Calculated properties

crystal; symmetry; system; theory; remark; result
Ni; Fm-3m; solute Ag on the (111) surface, unreconstructed, with the B step (close-packed, with a triangular microfacet), on the vicinal (332) surface with terraces 11.3 Å wide, one Ag per 7.3 Å of step, with Ag in place of a top-layer Ni atom in the terrace's middle; PBEsol; -; Ag magnetic moment 0.0 Bohr magnetons
CdMe2 adsorbed on hydroxylated α-Al2O3(0001), with 15.3 bridging OH per nm²; -; molecular adsorption, coverage 0.73 nm⁻²; RPBE-D3//r2SCAN+rVV10; not checked against measurements; adsorption energy (negative if bound) -0.73 eV
orthorhombic TiSi2 (titanium disilicide); Fddd, #70; unsupported 0.62-nm-thick nanosheet with (010) faces, made, slab of 9 atomic planes at 300 K, two silicon-terminated surfaces, each cut 0.72 Å above the next titanium plane, current flow parallel to [10-1], indexed with a shortest and c longest; r2SCAN; not checked against measurements; "ballistic conductance per unit width at E − E_F = -0.2 eV 3.17 G₀/nm; ballistic conductance per unit width at E − E_F = -0.1 eV 3.46 G₀/nm; ballistic conductance per unit width at E − E_F = +0.1 eV 3.85 G₀/nm; ballistic conductance per unit width at E − E_F = +0.2 eV 3.49 G₀/nm"
bare (0001) face of ruthenium; -; "reaction [C4H10O3P]H* + Ru(EtCp)2 → [C4H10O3P]Ru(EtCp)* + EtCpH (Ru(EtCp)2 = bis(ethylcyclopentadienyl)ruthenium) at a full inhibitor layer of butylphosphonic acid (bound by BuPO3H2 → PC4H10O3* + ½ H2; 5.7 per nm²), less one molecule per cell,, 1.57 nm² surface unit cell, gas-phase pressure of 10 Pa"; transition-state theory on rev-vdW-DF2//r2SCAN+rVV10; "not checked against measurements; from a constrained structure, not a true saddle; the final products' energy is unknown; the reference layer relaxed to a lower form; with estimated vibrations"; "log10(net TOF / s⁻¹) at 150 °C, without competing reactions -40.3; log10(net TOF / s⁻¹) at 250 °C, without competing reactions -32.9; log10(net TOF / s⁻¹) at 350 °C, without competing reactions -27.8"
centrosymmetric orthorhombic Hf0.5Zr0.5O2 (Pbcn); -; epitaxially strained to the (001) plane of the polar phase at -2% biaxial strain, in its own lowest-energy orientation, single Hf16Zr16O64 SQS; r2SCAN+rVV10; not checked against measurements; energy above the polar Pca2_1 film 51.8 meV per formula unit
clean TiN(100) vs. a-SiO2 with 4.1 OH/nm²; -; "initial uptake of tricarbonyl(cycloheptatriene)molybdenum after the inhibitor butylphosphonic acid (100 Pa; a layer with a one-molecule gap in each cell wherever it stays), precursor pressure of 10 Pa"; transition-state theory on optB88-vdW//r2SCAN+rVV10 (no better than guessing on published processes); "r2SCAN+rVV10 missed its lab check on sticking probabilities; first steps on ideal surfaces, not a film's selectivity; one patch of a glass that a learned potential made; the slab has a lower form; this approach missed its lab check on selectivity; uptake on SiO2 may be too high; uptake on TiN(100) is rough"; "log10 of the uptake rate ratio, TiN(100) versus SiO2, 150 °C -31.2; log10 of the uptake rate ratio, TiN(100) versus SiO2, 250 °C -25.7; log10 of the uptake rate ratio, TiN(100) versus SiO2, 350 °C -22.0"
N(CH3)2 ligand loss from adsorbed Al(N(CH3)2)(acac) giving surface-bound Al(acac) and N(CH3)2 species on CoAl(110) (Al/Co-terminated); -; acac: acetylacetonate; harmonic transition-state theory on RPBE//rev-vdW-DF2; -; "log10 of the forward rate constant in s⁻¹ at 200 °C 2.5; log10 of the forward rate constant in s⁻¹ at 300 °C 4.3; log10 of the forward rate constant in s⁻¹ at 400 °C 5.6; base-10 logarithm of the per-site reverse rate constant in s⁻¹ at 300 °C and unit coverages 7.1"
amorphous InGaZnO_x (In/Ga/Zn molar ratio 2/1/1); -; "O atom (bonded to 3 In and 1 Zn; 2.79 Å from the defect) at interstitial H (charge -1; as H on metal; nearest metals Zn at 1.6 Å, Ga at 1.8 Å, In at 3.0 Å, In at 3.2 Å and Zn at 3.3 Å)"; r2SCAN; "such values missed their lab check; a learned potential made the glass; usually not the lowest form at this charge"; "oxygen-17 quadrupolar coupling C_Q 2.74 MHz; EFG asymmetry parameter η 0.32"
gaseous PtH2; -; name: platinum dihydride; ωB97M-V//ωB97X-D3(BJ); not checked against measurements; "ionization energy without geometry relaxation 9.07 eV; adiabatic IE 9.06 eV; electron affinity (vertical) 0.42 eV; electron affinity (adiabatic) 0.89 eV; vertical detachment energy (VDE) of the anion 1.95 eV"
the gas-phase dissociation MgCp(NHMe) → Mg(NHMe) + Cp; -; -; PBE0-D3(BJ)//ωB97X-D3(BJ); not checked against measurements; energy required to break the bond at T = 0 K 3.43 eV
polar dissociation of an isolated SiHFClI molecule to SiHFI⁺ and Cl⁻ by electron impact; -; -; PBE0-D3(BJ)//ωB97X-D3(BJ); not checked against measurements; E_th (thermochemical, 0 K) 8.94 eV
pseudomorphic zinc on palladium (111); -; -; r2SCAN+rVV10; "this method missed its lab check on wetting; the slab's magnetism may be an artefact"; "formation energy per atom of monolayer 1 relative to the unstrained bulk metal (negative = wetting) -0.76 eV; first-monolayer wetting energy per unit area relative to the bulk metal (negative = wetting) -1.85 J m-2; monolayer binding energy per adatom, relative to atoms in vacuum, for the first ML (> 0 if bound) 2.44 eV"
Y on the Hf sublattice paired with a missing O atom at the 180° ferroelectric domain wall on (010) in polar orthorhombic (Pca2₁) HfO2; -; defect complex of charge +1 at (0, 0, 0) and (0.25, -0.25, 0.25) in the paraelectric parent cell, 3-coordinated O site, one per 53 Å² of wall, tetragonal pattern unreversed, polar layers unshifted, oxygen staying within its cation tetrahedron as the wall advances; PBEsol on r2SCAN+rVV10 geometries; "not checked against measurements; the wall slides freely from some places; uncorrected for its images' field, which can attract the wall"; "overall energy barrier for the domain wall to pass the defect, easier direction 0.675 eV; maximum cumulative energy rise as the domain wall passes the defect, harder direction 0.814 eV"
fcc Cu Σ5(210)[001] symmetric tilt grain boundary with substitutional Te; -; Te at one atom per 0.14 nm² of GB, loading along the GB normal at 0 K, no Poisson relaxation, 30-site bicrystal cell, narrowest dimension 3.6 Å, GB separation 12 Å, strain from clean bicrystal length L_0, σ > 0 in tension; RPBE; not fully relaxed; "tensile stress at 15.75% strain 4.9 GPa; tensile stress at 16.5% strain 4.8 GPa; tensile stress at 18% strain 4.5 GPa"
intermediate of the gas-phase reaction Al(CH3CH(CH3)O)(CH3)2 + Si(OCH3)(OSiH3)3 → Al(CH3O)(CH3)2 + Si(OSiH3)3(OCH(CH3)2); -; "singlet, with both the old and the new bonds; second reactant: a molecular model of a methoxy group; surface modeled: silica"; r2SCAN-D4//ωB97X-D3(BJ); not checked against measurements; relative enthalpy at 298 K (vs. separated reactants) -113.0 kJ/mol
β-gallium(III) oxide; -; silicon-on-gallium substitution paired with a vacant gallium site (SiGa–VGa), charge -2, on the Ga site with 4 O at 1.84 to 1.87 Å, atom: O with 3 Ga at 1.89 to 1.94 Å, 2.0 Å from the defect; r2SCAN; -; "O Bader charge q (ground state) -1.27 e; defect-induced change in the Bader charge on oxygen 0.04 e"
amorphous InGaZnO_x (In/Ga/Zn molar ratio 2/3/1); -; O atom (bonded to 1 In and 2 Ga at 1.88 to 2.05 Å), undefected host, quenched structure no. 2; LAK on r2SCAN geometries; "such values missed their lab check; a learned potential made the glass"; oxygen-17 quadrupolar coupling C_Q 6.20 MHz
4H-silicon carbide; -; magnesium-on-silicon substitution (MgSi), at the k site of Si, total magnetic moment 1 μ_B for q = -1 and 0 μ_B for q = -2; DD-r2SCAN; -; "mass-weighted lattice relaxation ΔQ between the -1 and -2 charge states 0.78 amu^½ Å; maximum ionic displacement between the -1 and -2 charge states 0.07 Å"
WO2I2(a) → WO2I(a) + I(a) on the Si-terminated (112) face of the tetragonal polymorph of WSi2; -; -; harmonic transition-state theory on r2SCAN+rVV10//rev-vdW-DF2; "the same calculation in rev-vdW-DF2 missed its lab check on barriers; the saddle is mainly another motion than the bond's breaking"; "base-10 logarithm of the per-site reverse rate constant in s⁻¹ at 300 °C and unit coverages 2.0; log10 γ at 300 °C, γ = reaction probability per gas-surface collision 0.0"
C2H5SH adsorbed on the clean RuO2(110) surface; -; molecular adsorption, coverage 0.85 nm⁻²; rev-vdW-DF2; at best metastable, as a reacted form is lower in r2SCAN+rVV10; closest bonding distance of adsorbate S to surface Ru 2.42 Å
silanol-terminated SiO2(101) in the α-cristobalite structure, α_OH = 4.9 OH/nm² (single silanols only); -; "reaction O-SiMe3* + Sn(NMe2)4 → O-Sn(NMe2)3* + SiMe3(NMe2) (inhibitor's displacement; following O-H* + SiMe3(NMe2) → O-SiMe3* + HNMe2; the grafted Si is bonded to one O of the surface), surface supercell of 1.63 nm²"; rev-vdW-DF2//r2SCAN+rVV10; "not checked against measurements; a lower path may exist; includes a rearrangement after desorption"; overall activation energy, largest rise from any state to a later one, with desorption included 2.27 eV
the gas-phase reaction SiHMe3 → SiMe3 + H; -; -; ωB97M-V//PBE0-D3(BJ); -; "bond dissociation enthalpy at 298 K 399.4 kJ/mol; Gibbs free energy of reaction at 298 K and 1 bar 364 kJ/mol; Gibbs free energy of reaction at 500 K and 1 bar 339 kJ/mol; Gibbs free energy of reaction at 700 K and 1 bar 313 kJ/mol"
gas-phase reaction Hf(CH3)2Cp2 + cyclo[OSiH2OSiH2OSiH2OSiH2] → Hf(OSiH2OSiH2OSiH2OSiH2CH3)(CH3)Cp2; -; "second reactant: a molecular model of a siloxane ring of four Si; surface modeled: silica"; ωB97M-V//ωB97X-D3(BJ); not checked against measurements; enthalpy of the singlet transition state relative to the separated reactants at 298 K 62.6 kJ/mol
bare NiSi (010) substrate (Pnma axes, b < a, c); -; "surface Ni atom (bonded to H and 5 Si, and to Si of the adsorbate; 0.2 Å above the adsorbate-free surface's top heavy atom) beside reacted SiH4 (split into SiH3 (on Ni and Si) and H (on Si)), at a coverage of 0.89/nm²"; r2SCAN+rVV10; "the thin slab distorts; the surface is metastable, as it has a lower form; other products may be lower"; "internuclear distance of the nickel-hydrogen bond 1.60 Å; shortest Ni–Si bond 2.32 Å; longest Ni–Si bond length 2.65 Å; Ni(surface)-Si(adsorbate) bond distance 2.31 Å"
S substituting for Al at the Σ5 (210)[001] symmetric tilt grain boundary in CsCl-type NiAl; -; 1.36 solute atoms per nm²; PBEsol; not checked against measurements; segregation energy at the most favourable site relative to the corresponding bulk NiAl site, negative if bound -1.64 eV
e + WOI2 → I + WOI+ + 2e (dissociative ionization, gas phase); -; -; r2SCAN-D4//ωB97X-D3(BJ); not checked against measurements; E_th (thermochemical, 0 K) 11.54 eV
amorphous InGaO_x (In/Ga = 1/5); -; "O atom (bonded to 3 Ga; 3.27 Å from the defect) at interstitial H (charge +1; as a hydroxyl; nearest metals Ga at 2.4 Å, Ga at 2.6 Å, In at 2.7 Å, Ga at 2.9 Å and Ga at 3.6 Å)"; LAK on r2SCAN geometries; "such values missed their lab check; a learned potential made the glass"; oxygen-17 quadrupolar coupling C_Q 4.43 MHz
gas-phase reaction MoO2(acac)2 + NH3 → MoO2(NH2)(acac) + Hacac; -; acac: acetylacetonato; transition-state theory on r2SCAN-D4//ωB97M-V; "not checked against measurements; the saddle lies below the separated products; the barrier from the reactants' complex may be much higher"; "log10(k′/s⁻¹), with k′ the pseudo-first-order rate constant at 100 Pa co-reactant and 200 °C -0.9; log10(k′/s⁻¹), with k′ the pseudo-first-order rate constant at 100 Pa co-reactant and 300 °C -0.4; log10(k′/s⁻¹), with k′ the pseudo-first-order rate constant at 100 Pa co-reactant and 400 °C 0.0"
amorphous InGaZnO_x (In/Ga/Zn molar ratio 4/2/3); -; O atom (bonded to 2 In and 1 Ga at 1.88 to 2.26 Å), undefected host, quenched structure no. 6; LAK on r2SCAN geometries; "such values missed their lab check; a learned potential made the glass"; oxygen-17 quadrupolar coupling C_Q 3.12 MHz
extra zinc atom in a borosilicate glass with four B to 15 Si atoms; -; charge 0 e, most stable site in each amorphous cell, cell-averaged; DD-PBE0 on r2SCAN geometries; "not checked against measurements; the glass is a bond-switching model"; solution energy relative to a free Zn atom 0.04 eV
an adlayer of Cp on Si-terminated NiSi2(111); -; 1.54 nm² cell; rev-vdW-DF2; -; "Φ at 0.7 adsorbates per nm² 4.57 eV; average Bader charge per adsorbate at a coverage of 0.7 nm⁻² -0.53 e; Φ at 1.3 adsorbates per nm² 4.15 eV; average Bader charge per adsorbate at a coverage of 1.3 nm⁻² -1.55 e; Φ at 2.0 adsorbates per nm² 3.99 eV; average Bader charge per adsorbate at a coverage of 2.0 nm⁻² -1.55 e"
bare (100) face of TiN; -; chlorotrimethylsilane adsorbed, supercell area of 1.16 nm²; transition-state theory on rev-vdW-DF2//r2SCAN+rVV10; "not checked against measurements; its electronic state is in doubt"; "Arrhenius activation energy E_a,des for desorption of the intact molecule, T = 250 °C 0.48 eV; common logarithm of k_des in s⁻¹ for the molecularly adsorbed species leaving intact at 150 °C 10.5; common logarithm of k_des in s⁻¹ for the molecularly adsorbed species leaving intact at 250 °C 11.6; common logarithm of k_des in s⁻¹ for the molecularly adsorbed species leaving intact at 350 °C 12.3; common logarithm of k_des in s⁻¹ for the molecularly adsorbed species leaving intact at 450 °C 12.8"